Computed values

We ran RPBE on V_RuV_Si in orthorhombic Ru2Si in Pnma, no. 62 (remark: the same calculation in r2SCAN missed its lab check on diffusion in compounds; its lowest form is 2 × Ru vacancy plus Ru on Si's site; a lower path may exist) and found that its ETS for migration along [010], with the unreconstructed defect as the energy zero is 1.40 eV, its migration energy along the c axis is 1.92 eV, its Q∥c (formation plus migration), stoichiometric crystal at 300 °C is 5.16 eV, its migration energy along c, referenced to the lowest-energy metastable state on the migration path is 1.54 eV and its activated-state energy for defect transport in the c direction, measured from the unreconstructed structure is 1.45 eV.